Calculated properties

formula; space group; system; theory; remark; result
tetragonal B2NP; P-4m2; +1.6% biaxial strain in the (001) plane; PBEsol; doubtful: the gap is so narrow that the bands may be inverted; hole mass (harmonic mean over directions) 0.266 m_e
BiGaSb2S6; R3m; on the lattice of BiInSb2S6; rVV10; -; lowest optical phonon at the zone centre (negative if imaginary) -59.40 cm⁻¹
Ga3AlAs2Sb2; P3m1; -; HSE06; -; computed smallest direct gap 0.217 eV
cubic TiZrMoIr; F-43m; -; r2SCAN; -; phonon-limited resistivity at 300 K 24 μΩ cm
tetragonal Mn3FeRh2; P4/mmm; -; LAK; -; "density of states within about 0.2 eV of the Fermi level 0.930 states/eV per atom; spin polarisation near the Fermi level 4.99 %; largest spin moment on one atom 3.774 μB"
HfZrGe2O8; I-4m2; +3% biaxial strain in the (100) plane; r2SCAN; without LO-TO splitting; highest zone-center phonon frequency 875 cm-1
tetragonal GeSiCSn; P-4m2; -; r2SCAN+rVV10; -; formation energy 0.5 eV/atom
tetragonal Ti3MoCuNi; I4/mmm; +1% biaxial strain in the (110) plane; CHGNet 0.3.0 (machine-learned potential); -; volume 15 Å³/atom
rhombohedral BaSnS3; R-3c; -; SevenNet-0 (machine-learned potential); without LO-TO splitting; highest zone-center phonon frequency 324 cm-1
spinel CdIn2O4; Fd-3m; -; HSE06; -; formation energy -1.5 eV/atom
orthorhombic SrZrO3; Pnma; -; HSE06+BSE; -; "binding energy of the lowest direct exciton 0.633 eV; refractive index at 589 nm with excitons 2.101"
B7N4P3; I-4m2; at 4.5 GPa; r2SCAN; -; "lowest optical phonon at the zone centre (negative if imaginary) 196.0 cm⁻¹; mean lattice thermal conductivity at 300 K 120.5 W/(m K); lattice thermal conductivity across the c axis at 300 K 146.1 W/(m K); mean lattice thermal conductivity at 300 K with a single isotope of each element 131.7 W/(m K)"
orthorhombic Mo2Ru; Cmme; -; HSE06; -; density of states within about 0.2 eV of the Fermi level 0.665 states/eV per atom
tetragonal Sn3Si2; I41/amd; -; PBEsol; -; elastic Debye temperature 262.1 K
tetragonal MnFeS2; P-4m2; -; LDA; -; "density of states within about 0.2 eV of the Fermi level 1.437 states/eV per atom; mean Fermi velocity 1.798 10⁵ m/s; spin polarisation near the Fermi level -29.44 %; largest spin moment on one atom 0.650 μB"
monoclinic K2YBiS4; P2/m; +0.75% uniaxial strain along [100]; HISS+SOC; -; volume 26 Å³/atom